Calculated properties

- MgZnSe2 [P-4m2], Rh on Mg's site, an ordered alloy: DD-RSH-CAM nearest-neighbour distance dNN of Rh (neighbour: Se), charge -1 2.54 angstrom, displacement of Rh from the lattice site in charge state -1 0.29 angstrom
- antimonselite (Sb2Se3), Rh incorporated on the Sb sublattice, Wyckoff 4c, CN = 5 (Se), d_avg = 2.84 Å: DFT-HSE06 (remark: this charge state isn't settled) nearest-neighbour distance dNN of Rh (neighbour: Se), charge -4 2.42 angstrom, displacement of Rh from the lattice site in charge state -4 1.88 angstrom